Calculated properties

When an O vacancy with added H (charge +1; 1.0 Å into the β-Ga2O3 from the interface; nearest its centre are H at 0.0 Å, Ga at 1.7 Å and Ga at 1.7 Å) in a stack of a-Al<sub>2</sub>O<sub>3</sub>/(-201) β-Ga<sub>2</sub>O<sub>3</sub> heterostructure is calculated with PBEsol on HSE06 geometries (remark: atoms' shifts narrowly missed their lab check; one small model of the interface; the glass has partly ordered), the defect-induced Ga 2p BE shift without final-state effects (mean of 2 atoms 1.7 Å from the defect center) is 1.02 eV, the defect-induced Ga 2p core-level binding-energy shift without final-state effects, for an individual atom 2.4 Å from the defect centre is 0.82 eV, the defect-induced O 1s core-level binding-energy shift without final-state effects, for an individual atom 2.7 Å from the defect centre is 0.41 eV, the initial-state O 1s binding-energy shift caused by the defect (mean over 3 atoms 2.8 Å from the defect's centre, the 3rd highest in value of 3 sorts there) is 0.43 eV, the defect-induced ΔE<sub>B</sub>(O 1s) (initial state, one atom 2.8 Å from the defect center, 2nd highest of 3 distinct values there) is 0.47 eV and the initial-state O 1s binding-energy shift caused by the defect (mean over 2 atoms 2.8 Å from the defect's centre, the highest in value of 3 sorts there) is 0.59 eV.
When a Ga dangling bond (backed by three As) (charge +1; 1.3 Å into the In0.5Ga0.5As from the interface; nearest its centre are Ga at 0.0 Å, As at 2.4 Å and As at 2.5 Å) in a stack of Al2O3 on In0.5Ga0.5As(110) is calculated with PBEsol on HSE06 geometries (remark: atoms' shifts narrowly missed their lab check; one small model of the interface; the alloy is an ordered stand-in), the defect-induced Ga 2p core-level binding-energy shift without final-state effects, for an individual atom 0.0 Å from the defect centre is 1.10 eV, the defect-induced As 3d core-level binding-energy shift without final-state effects, for an individual atom 2.4 Å from the defect centre is 0.43 eV, the defect-induced As 3d BE shift without final-state effects (mean of 2 atoms 2.5 Å from the defect center) is 0.50 eV, the defect-induced In 3d BE shift without final-state effects (mean of 2 atoms 3.6 Å from the defect center) is 0.29 eV, the defect-induced Ga 2p core-level binding-energy shift without final-state effects, for an individual atom 3.8 Å from the defect centre is 0.28 eV and the defect-induced O 1s core-level binding-energy shift without final-state effects, for an individual atom 4.1 Å from the defect centre is 0.20 eV.